Relaxed structures from a DFT study of these cases:
- Ir in place of one Rh atom in the top plane of the Rh(110) surface
- Ir in place of one Rh atom 1.2 Å below the Rh(110) surface
- Ir in place of one Rh atom 4.0 Å below the Rh(110) surface
- Ir in place of one Rh atom 5.2 Å below the Rh(110) surface

They can include metastable forms, forms that only their symmetry keeps from distorting, and reference structures, such as a clean host or a free molecule. Many lattices were held, and may come from another functional. Learned potentials proposed many of the starting structures, and made any amorphous part.

A slab (1 Ir and 47 Rh atoms), relaxed in rev-vdW-DF2 with the first 12 atoms held:
48
Lattice="8.0755 0 0 -2.6918 7.6136 0 0 0 22.9" pbc="T T F"
Rh 5.832 0.634 5.5
Rh 1.346 1.903 5.5
Rh 4.935 3.172 5.5
Rh 0.449 4.441 5.5
Rh 4.038 5.71 5.5
Rh -0.449 6.979 5.5
Rh 0 0 6.846
Rh 3.589 1.269 6.846
Rh -0.897 2.538 6.846
Rh 2.692 3.807 6.846
Rh -1.794 5.076 6.846
Rh 1.794 6.345 6.846
Rh 5.832 0.634 8.138
Rh 1.346 1.903 8.138
Rh 4.935 3.172 8.135
Rh 0.449 4.441 8.136
Rh 4.037 5.71 8.136
Rh -0.448 6.979 8.135
Rh -0.001 -0.001 9.538
Rh 3.589 1.269 9.538
Rh -0.896 2.538 9.538
Rh 2.69 3.805 9.538
Rh -1.795 5.076 9.532
Rh 1.796 6.346 9.538
Rh 5.832 0.635 10.818
Rh 1.346 1.902 10.818
Rh 4.936 3.172 10.811
Rh 0.451 4.442 10.814
Rh 4.035 5.709 10.814
Rh -0.45 6.98 10.812
Rh -0.002 0.004 12.181
Rh 3.589 1.269 12.178
Rh -0.896 2.534 12.181
Rh 2.693 3.806 12.18
Rh -1.795 5.076 12.151
Rh 1.793 6.346 12.179
Rh 5.839 0.637 13.571
Rh 1.338 1.9 13.571
Rh 4.935 3.171 13.576
Rh 0.45 4.442 13.579
Rh 4.036 5.71 13.579
Rh -0.45 6.98 13.576
Ir -1.795 5.075 14.725
Rh 3.589 1.269 14.767
Rh -0.907 2.567 14.786
Rh 2.685 3.801 14.773
Rh 1.801 6.35 14.773
Rh 5.392 7.585 14.786

A slab (1 Ir and 47 Rh atoms), relaxed in rev-vdW-DF2 with the first 12 atoms held:
48
Lattice="8.0755 0 0 -2.6918 7.6136 0 0 0 22.9" pbc="T T F"
Rh 5.832 0.634 5.5
Rh 1.346 1.903 5.5
Rh 4.935 3.172 5.5
Rh 0.449 4.441 5.5
Rh 4.038 5.71 5.5
Rh -0.449 6.979 5.5
Rh 0 0 6.846
Rh 3.589 1.269 6.846
Rh -0.897 2.538 6.846
Rh 2.692 3.807 6.846
Rh -1.794 5.076 6.846
Rh 1.794 6.345 6.846
Rh 5.832 0.635 8.136
Rh 1.346 1.903 8.138
Rh 4.935 3.172 8.14
Rh 0.448 4.441 8.138
Rh 4.038 5.71 8.136
Rh -0.449 6.979 8.137
Rh 0.001 0.001 9.535
Rh 3.591 1.27 9.535
Rh -0.897 2.538 9.537
Rh 2.692 3.807 9.537
Rh 6.279 5.075 9.535
Rh 1.794 6.344 9.535
Rh 5.833 0.631 10.81
Rh 1.348 1.903 10.814
Rh 4.935 3.172 10.822
Rh 0.447 4.441 10.814
Rh 4.037 5.714 10.81
Rh -0.449 6.979 10.812
Rh 0 0 12.177
Rh 3.59 1.271 12.178
Rh -0.898 2.539 12.18
Rh 2.692 3.805 12.18
Rh 6.28 5.074 12.178
Rh 1.794 6.345 12.177
Rh 5.831 0.639 13.559
Rh 1.341 1.9 13.567
Ir 4.935 3.172 13.58
Rh 0.454 4.444 13.567
Rh 4.039 5.706 13.559
Rh -0.449 6.979 13.559
Rh 0.001 0 14.765
Rh 3.593 1.273 14.772
Rh 7.172 2.54 14.771
Rh 2.698 3.805 14.772
Rh 6.277 5.072 14.772
Rh 1.794 6.345 14.765

A slab (1 Ir and 47 Rh atoms), relaxed in rev-vdW-DF2 with the first 12 atoms held:
48
Lattice="8.0755 0 0 -2.6918 7.6136 0 0 0 22.9" pbc="T T F"
Rh 5.832 0.634 5.5
Rh 1.346 1.903 5.5
Rh 4.935 3.172 5.5
Rh 0.449 4.441 5.5
Rh 4.038 5.71 5.5
Rh -0.449 6.979 5.5
Rh 0 0 6.846
Rh 3.589 1.269 6.846
Rh -0.897 2.538 6.846
Rh 2.692 3.807 6.846
Rh -1.794 5.076 6.846
Rh 1.794 6.345 6.846
Rh 5.833 0.631 8.135
Rh 1.347 1.902 8.137
Rh 4.935 3.172 8.146
Rh 0.448 4.442 8.137
Rh 4.037 5.713 8.135
Rh -0.448 6.979 8.136
Rh 0 -0.001 9.538
Rh 3.588 1.269 9.539
Rh -0.897 2.538 9.539
Rh 2.691 3.806 9.539
Rh -1.794 5.075 9.539
Rh 1.794 6.345 9.538
Rh 5.831 0.639 10.817
Rh 1.341 1.901 10.818
Ir 4.934 3.173 10.815
Rh 0.453 4.443 10.818
Rh 4.039 5.706 10.817
Rh -0.449 6.979 10.817
Rh 0 0 12.181
Rh 3.591 1.27 12.18
Rh 7.175 2.538 12.18
Rh 2.694 3.807 12.181
Rh 6.279 5.074 12.18
Rh 1.794 6.345 12.181
Rh 5.834 0.631 13.576
Rh 1.347 1.903 13.57
Rh 4.935 3.172 13.559
Rh 0.448 4.442 13.57
Rh 4.036 5.714 13.576
Rh -0.449 6.979 13.573
Rh 0.002 0.001 14.771
Rh 3.591 1.27 14.771
Rh -0.896 2.539 14.772
Rh 2.691 3.805 14.772
Rh 6.279 5.074 14.771
Rh 1.792 6.344 14.771

A slab (1 Ir and 47 Rh atoms), relaxed in rev-vdW-DF2 with the first 12 atoms held:
48
Lattice="8.0755 0 0 -2.6918 7.6136 0 0 0 22.9" pbc="T T F"
Rh 5.832 0.634 5.5
Rh 1.346 1.903 5.5
Rh 4.935 3.172 5.5
Rh 0.449 4.441 5.5
Rh 4.038 5.71 5.5
Rh -0.449 6.979 5.5
Rh 0 0 6.846
Rh 3.589 1.269 6.846
Rh -0.897 2.538 6.846
Rh 2.692 3.807 6.846
Rh -1.794 5.076 6.846
Rh 1.794 6.345 6.846
Rh 5.832 0.634 8.139
Rh 1.347 1.905 8.141
Rh 4.933 3.173 8.141
Rh 0.451 4.44 8.141
Rh 4.037 5.708 8.141
Rh -0.448 6.979 8.139
Rh 0 0 9.539
Rh 3.588 1.273 9.539
Rh 7.174 2.535 9.538
Ir 2.692 3.807 9.541
Rh -1.79 5.077 9.538
Rh 1.796 6.34 9.539
Rh 5.833 0.634 10.817
Rh 1.346 1.903 10.817
Rh 4.936 3.172 10.817
Rh 0.448 4.44 10.817
Rh 4.039 5.71 10.817
Rh -0.449 6.979 10.817
Rh 0 0 12.185
Rh 3.59 1.265 12.186
Rh -0.896 2.536 12.183
Rh 2.692 3.806 12.181
Rh -1.795 5.077 12.183
Rh 1.794 6.348 12.186
Rh 5.833 0.634 13.568
Rh 1.349 1.904 13.574
Rh 4.935 3.172 13.569
Rh 0.449 4.441 13.569
Rh 4.035 5.709 13.574
Rh -0.449 6.979 13.568
Rh 0 -0.001 14.772
Rh 3.59 1.269 14.773
Rh -0.897 2.537 14.771
Rh 2.692 3.806 14.777
Rh -1.794 5.075 14.771
Rh 1.795 6.343 14.773
